Calculations on a sheet of Hf3S2Se2Te2 (C2) (1 layer) with r²SCAN+D3(BJ) yield a cleavage energy of 0.29 J/m².
Calculations on a sheet of Ta5Se2 (I4/mmm) (1 layer) with r²SCAN+D3(BJ) yield a cleavage energy of 0.76 J/m².
With r²SCAN+D3(BJ), we obtain for a 2D slab of ClHLu (R3̄m) (number of layers: 2) a cleavage energy of 0.27 J/m².
With SevenNet-0+D3(BJ) (machine-learned potential), we obtain for a 2D slab of BiCuSeTe (R3̄m) (number of layers: 2) a cleavage energy of 0.42 J/m².